First-principles data

Within HSE03+SOC, the (001) surface of CsLiPbSe2 (C2/m) (9.8 Å film) (remark: doubtful: it includes the strain energy of another functional's geometry) is found to have a surface energy per unit area of 0.11 J/m2. Within HSEsol+SOC, the (100) surface of Cu2GeSSe2 (Cmc21, no. 36) (t_film = 17.3 Å) (remark: doubtful: it includes the strain energy of another functional's geometry) is found to have a surface energy per unit area of 0.20 J/m2. Within PET-MAD-S 1.6 (machine-learned potential), the (110) surface of RuPtZnAl (F-43m) (4.2 Å film) is found to have a surface energy per unit area of 1.99 J/m2. Within MACE-MPA-0 (machine-learned potential), the (11-20) surface of SmCuO2 (R-3m) (3.6 Å film) is found to have a surface energy per unit area of 0.71 J/m2. The (0001) surface of Au3SnBi3 (R-3, no. 148) (t_film = 11.3 Å) was studied in DFT (r2SCAN), where its surface energy per unit area equals 0.36 J/m2. The (110) surface of WRh (P4/mmm, no. 123) (t_film = 11.6 Å) was studied in MS-PBEl (remark: doubtful: it includes the strain energy of another functional's geometry), where its surface energy per unit area equals 3.39 J/m2. Within optPBE-vdW, the (111) surface of Ni8N (Fm-3m) (8.2 Å film) (remark: doubtful: it includes the strain energy of another functional's geometry) is found to have a surface energy per unit area of 2.00 J/m2. Within r2SCAN+SOC, the (100) surface of TaIr (Pmma) (20.6 Å film) is found to have a surface energy per unit area of 2.43 J/m2. The (10-10) surface of Rb2CdSnCl6 (R-3) (4.4 Å film) was studied in SevenNet-l3i5 (machine-learned potential), where its surface energy per unit area equals 0.07 J/m2. Within DFT (r2SCAN), the (001) surface of ordered Mg0.5Zn0.5S (Pnma, no. 62) (t_film = 6.9 Å) is found to have a surface energy per unit area of 0.42 J/m2. Within DFT (PBEsol), the (110) surface of Cs2TlMnCl6 (Fm-3m, no. 225) (t_film = 11.2 Å) is found to have a surface energy per unit area of 0.17 J/m2. Within DFT (r2SCAN), the (010) surface of YSc2CuAl3Ge2 (Amm2, no. 38) (t_film = 17.7 Å) is found to have a surface energy per unit area of 1.22 J/m2.